Computed values

compound  symmetry  system  measured  method  result
silicon dioxide  C2221, no. 20  +3% uniaxial strain parallel to [001]  unstrained SiO2 (amorphous, fused silica glass): refractive index = 1.458 (at 589 nm); unstrained SiO2 (α-quartz, P3121): exciton binding energy = 0.6 eV (single crystal, approximate, absorption edge minus first exciton peak)  HSE06+BSE  binding energy of the lowest direct exciton 1.363 eV; refractive index at 589 nm with excitons 1.544
PbP2Te4  R-3m  -  -  sX-LDA  calculated band gap 0.60 eV
RhRbSe2  R3m, no. 160  -  -  vdW-DF2  electron effective mass 0.38 m_e
Hg3CdTe2Se2  C2, no. 5  -  -  SOGGA  formation energy -0.21 eV/atom
nickel(II) stannate  R-3, no. 148  -1.5% uniaxial strain parallel to [11-20]  -  r2SCAN meta-GGA  magnetic moment 0.40 μB/atom
Bi2Au2K3Cs  Pm, no. 6  -  -  mBEEF  volume 39.4 Å³/atom
AlSiS3  P-31m, no. 162  -  -  LAK  formation energy -0.90 eV/atom
orthorhombic osmium diboride  -  under 1.5 GPa  -  HSE06 hybrid DFT  density of states within about 0.2 eV of the Fermi level 0.132 states/eV per atom
Zr5HfMg3  Cm, no. 8  -  -  DFT (PBEsol)  volume 22.6 Å³/atom
AlGa3Zn2O8  R-3m, no. 166  -  -  SevenNet-l3i5 (machine-learned potential)  bulk modulus 173 GPa
PbBaCl4  P4/mmm, no. 123  -  -  DFT-LDA  calculated band gap 2.91 eV
Li2BeGeSe4  I-4  -  -  PET-OMAD-S (machine-learned potential)  volume 21.3 Å³/atom